First-principles data

Crystal, Symmetry, System, Theory, Remark, Result
K2HfHF5, "Amm2, no. 38", -, SevenNet-l3i5 (machine-learned potential), -, bulk modulus 47 GPa
Li2UN2, "P-3m1, no. 164", -, LDA, -, net moment 0.3 μB/atom
Heusler TaCo2Al, -, "sodium-for-tantalum substitution, sublattice concentration 1/8", PBEsol+DMFT, -, largest lasting moment of a d shell in the paramagnet 0.500 μB; largest instantaneous moment of a d shell 1.461 μB
Fe2Pd8Ag(100), "C2/m, no. 12", t_film = 19.8 Å, r2SCAN, -, net moment 0.8 μB/atom
CuBiO2, C2/m, -, PBEsol, -, bulk modulus 63 GPa
InAlP2, Cm, "neutral P-on-In antisite (site 1 of 3), 36-atom cell, from the pure elements", PET-MAD-S 1.6 (machine-learned potential), -, defect formation energy 2.2 eV
ilmenite-type sodium manganese trichloride, -, -, r2SCAN+rVV10, doubtful, hole mass (harmonic mean over directions) 4.114 m_e
TiN (titanium(III) nitride), "Pm-3m, no. 221", -, PBEsol+DMFT, -, largest lasting moment of a d shell in the paramagnet 0.131 μB; largest instantaneous moment of a d shell 1.437 μB; mass enhancement of the quasiparticles 1.139